Compound & Space group & System & Theory & Remark & E$_{bind}$ for (Si$_{\mathrm{Hf}}$–Zr$_{\mathrm{Hf}}$)′′ formed from Si$_{\mathrm{Hf}}$′′ + Zr$_{\mathrm{Hf}}^{×}$ (positive means attraction) [eV] \\
\hline
monoclinic HfO2 & P21/c & Si on Hf's site next to Zr on Hf's site & r2SCAN & some electrons of Si_Hf–Zr_Hf(-2) may be the host's own; some electrons of Si_Hf(-2) may be the host's own & 0.04 \\